Calculated properties

SnMg4GeO8 [Cm]
functional: HSE06
V/N: 10.0 A^3/atom

SnMgAt4 [C2/m]
functional: PET-MAD-S 1.6+D3(BJ) (machine-learned potential)
formation energy: -0.79 eV/atom

Ga3Zr5O [P6_3/mcm]
functional: r2SCAN
lattice constant a: 8.041 angstrom
c lattice constant: 5.710 angstrom

Nb3Ti3Ge4 [C2], tin incorporated on the germanium sublattice (site 2 of 3), 1 in 12
functional: r2SCAN
lattice constant a: 9.681 angstrom
length of lattice vector b: 9.722 angstrom
c lattice constant: 3.521 angstrom
average of the 9 shortest interatomic distances from the doping site: 2.747 angstrom
per-atom volume change ΔV/V_0: 1.646 %

Sn3HfS8 [Pm], antimony incorporated on the tin sublattice (site 2 of 3), 1 in 6
functional: LDA
remark: doubtful: it includes the strain energy of another functional's geometry
substitution energy: 0.50 eV

TiTa5C3 [R3], neutral O interstitial, 36-atom cell
functional: PBEsol
DOS within ~0.4 eV of E_F: 0.404 states/eV per atom

Sn3TiS5Se3 [P1], neutral vacancy on the selenium sublattice (site 1 of 3), 24-atom cell
functional: LDA
DOS within ~0.4 eV of E_F: 0.172 states/eV per atom

Ba3Au [R-3m], (11-20) surface, 9.2 Å film
functional: LDA
theoretical VBM–CBM gap: 0.00 eV

Sn4GeTe5 [C2/m], neutral interstitial lithium, 30-atom cell, from the pure elements
functional: r2SCAN
defect formation energy: -0.31 eV

RbAlS2 [Ama2], Te substituting for S (5-fold site), 1 in 16
functional: HISS
theoretical maximum gap around the Fermi energy: 4.201 eV
theoretical HOMO-LUMO gap: 4.201 eV

TaMgGe, slab cut parallel to the (001) plane, about 14 Å thick (on the ordered crystal's own axes), with Al for the outermost Mg
functional: SOGGA
DOS within ~0.2 eV of E_F: 0.488 states/eV per atom

OsYRa2O6 [I4/mmm], neutral antisite yttrium on the radium sublattice, 40-atom cell
functional: r2SCAN
remark: not the ground state
total magnetic moment per cell: 11 Bohr magnetons
maximum local spin moment: 1.498 Bohr magnetons

AuNaC2 [P4/mmm]
functional: HSE06
theoretical maximum gap around the Fermi energy: 2.019 eV
theoretical HOMO-LUMO gap: 2.019 eV

CsIF [I4/mmm]
functional: r2SCAN
V/N: 34.5 A^3/atom

La4Cu2O [I4/mmm]
functional: SevenNet-0 (machine-learned potential)
remark: doubtful: it relaxed to a cell whose proportions differ from the given one's by over 8%
formation energy: -0.84 eV/atom

Sr2Pd [I4/mcm], (101) surface, 10.1 Å film
functional: HSE12s
theoretical VBM–CBM gap: 0.00 eV

InLaGa [P-62m]
functional: r2SCAN
V/N: 25.8 A^3/atom

CuAl2AsSe2 [I-4m2], Sb substituting for Se, 1 in 10
functional: GW (G0W0 from r²SCAN)
theoretical maximum gap around the Fermi energy: 0.600 eV
theoretical HOMO-LUMO gap: 0.531 eV

AlGa3In3As7 [P1], neutral antisite aluminum on the gallium sublattice (site 2 of 3), 28-atom cell, from the pure elements
functional: r2SCAN
defect formation energy: -0.36 eV

Al3Pt [Pnma], (100) face, 10.2 Å film
functional: LDA
E_vac − E_F: 4.56 eV

Al6Ni4CoRh [Pmm2], zinc incorporated on the nickel sublattice (site 4 of 4), 1 in 8
functional: PET-OMat-S (machine-learned potential)
substitution energy: 1.40 eV

Ga2SeTe2 [Cc]
functional: OFR2
remark: doubtful: it includes the strain energy of another functional's geometry
formation energy: -0.42 eV/atom

CdMgRb2F6 [P4/mmm], neutral vacancy on the cadmium sublattice, 40-atom cell
functional: r²SCAN+D3(BJ)-ATM
remark: doubtful: the moment doesn't fit the electron count, so bands are partly filled on this k-mesh
total magnetic moment per cell: 1.333 Bohr magnetons
maximum local spin moment: 0.239 Bohr magnetons

AuPt5Ca8 [I-4], neutral vacancy on the platinum sublattice (site 1 of 2), 28-atom cell, from the pure elements
functional: r²SCAN+SOC
remark: doubtful: it includes the strain energy of another functional's geometry
defect formation energy: 1.25 eV

Ga2In3P5 [I-4m2], (100) face, 4.0 Å film
functional: PET-OMAD-S (machine-learned potential)
surface energy σ: 0.63 J/m²

Pd2IrMg6 [P-3m1], neutral vacancy on the magnesium sublattice (next to 3 Ir, 7 Mg and 4 Pd), 36-atom cell, from the pure elements
functional: AM05
remark: doubtful: it includes the strain energy of another functional's geometry
defect formation energy: 0.13 eV

AlCuCa [Pnma], (100) face, 14.0 Å film
functional: WC
E_vac − E_F: 3.47 eV

MgGa [P-6m2]
functional: mBEEF
DOS within ~0.4 eV of E_F: 0.339 states/eV per atom

Hg3MgO2S2 [C2]
functional: PBEsol
speed of sound (shear waves, polycrystal): 1.279 km s⁻¹
θ_D from elastic constants: 159.6 K

WAl5 [P6322], Si substituting for W, 1 in 8
functional: OFR2
DOS within ~0.4 eV of E_F: 0.306 states/eV per atom

YHfIr2 [P4/mmm]
functional: PBEsol
remark: without LO-TO splitting
highest optical phonon frequency at Γ: 197 cm-1

GaIn2Ag3Se6 [C2]
functional: PBEsol
formation energy: -0.38 eV/atom